Computed values

PBE run on Rh3Te8 (R-3) finished: formation energy = -0.35 eV atom⁻¹
PBEsol+U+V (U and V by linear response) run on AgRhF6 (P-1), element: Rh finished: maximum local magnetic moment (PBEsol+U+V) = 0.58 μB
r2SCAN run on Mo2SeI2 (P1) finished: formation energy = -0.50 eV atom⁻¹
HSE06 run on SnP2Se2S4 (P1) finished: calculated smallest direct gap = 1.84 eV
r2SCAN+rVV10 run on spinel HgAl2S4 finished: magnetic moment per atom = 0.00 Bohr magnetons per atom
r2SCAN run on Rb2C2O4(CO3) (P2_1) finished: density ρ = 2.52 g/cm^3, energy relative to the most stable decomposition products = 25 meV per atom, energy of cohesion = 5.29 eV atom⁻¹
r2SCAN+rVV10 run on Pb2OBrCl (Cmme) finished: magnetic moment per atom = 0.00 Bohr magnetons per atom
r2SCAN+rVV10 run on Cs2KAuF6 (P4/m) finished: cell volume per atom = 19.8 Å3/atom